Calculated properties

compound & symmetry & case & functional & remark & result & measured \\
\hline
Cu2GeTe3 (copper germanium telluride) & Imm2, No. 44 & under biaxial strain of -1% in the (010) plane & r2SCAN & - & longest Cu bond length in the first coordination shell 2.558 Å; lattice strain perpendicular to the (010) planes 0.725 % & - \\
Ti2B & R-3m, No. 166 & - & PBEsol & - & ΔH_f -0.28 eV/atom & - \\
YPtGe3 & I4mm & - & HSE06 & doubtful: it includes the strain energy of another functional's geometry & ΔH_f -0.66 eV/atom & - \\
Nb3Ag2 & Fmmm & - & MS1 & - & calculated electronic band gap 0.00 eV & - \\
TiTaNb2 & F-43m, No. 216 & fixed TiTaW2 cell & r2SCAN+SOC & - & density of states within about 0.2 eV of the Fermi energy 1.590 states/eV per atom; mean Fermi speed 4.434 10⁵ m/s & - \\
C15 TaCo2 & Fd-3m, No. 227 & - & r2SCAN+rVV10 & - & ΔH_f -0.13 eV/atom & - \\
AgSc4Zr & P4/mmm, No. 123 & - & MACE-MPA-0 (machine-learned potential) & - & modulus of rigidity (Hill average) 30.08 GPa; VRH-averaged elastic modulus E 75.74 GPa; C11 103.7 GPa; C12 12.89 GPa; C13 42.43 GPa; C33 68.38 GPa & - \\
LiAgPb2I6 & R3, No. 146 & - & HSE06 & - & calculated minimum vertical band gap 3.264 eV & - \\
In4BAs3Sb2 & R3m & - & PBEsol & - & ΔH_f 0.16 eV/atom & - \\
YScCu2Ga2 & P-3m1, No. 164 & under 9 GPa pressure & HSE06 & - & mean atomic volume 16.6 Å^3/atom & - \\
PtPdGeSi & Pmn2_1, No. 31 & - & MACE-MPA-0 (machine-learned potential) & - & modulus of rigidity (Hill average) 50.41 GPa; VRH-averaged elastic modulus E 135.4 GPa; VRH Poisson's ratio 0.343; polycrystalline longitudinal sound velocity 4.463 km s⁻¹; aggregate shear-wave velocity V_S 2.183 km s⁻¹; Debye temperature from elastic wave velocities 291.0 K & - \\
SrCa4CdSe6 & C2/m, No. 12 & - & optB88-vdW & doubtful: it includes the strain energy of another functional's geometry & ΔH_f -1.88 eV/atom & - \\
In3AuO6 & P-1, No. 2 & - & MACE-MPA-0 (machine-learned potential) & - & bulk elastic modulus 138 GPa & - \\
YCo2Si2 & I4/mmm, No. 139 & - & optB88-vdW & - & density of states within about 0.2 eV of the Fermi energy 0.593 states/eV per atom & - \\
ZrMo2SiC4 & P3m1, No. 156 & under biaxial strain of +1% in the (10-10) plane & HSE06 & - & calculated electronic band gap 0.00 eV & - \\
ScCo2Sn & Fm-3m, No. 225 & - & r2SCAN & - & magnetization M 0.29 μ_B/atom & saturation moment per atom = 0.255 μB (at 4.2 or 5 K) \\